Simulation summary

Q: What does r²SCAN give for the (010) facet of Cu5 La1 Sn1 in #62?
A: The surface energy is 1.24 J m-2.

Task: estimate the r²SCAN result for the (001) facet of Mo1 Sc1 in #129.
Answer: surface energy 0.82 J m-2

Task: estimate the r²SCAN result for the (110) facet of Sn1 Te4 Tl2 Zn1 in #121 (remark: may be polar).
Answer: surface energy 0.42 J m-2

Q: What does r²SCAN give for the (110) surface of Ag16BiAl15Te8Se24 in P1?
A: The surface energy is 0.37 J m-2.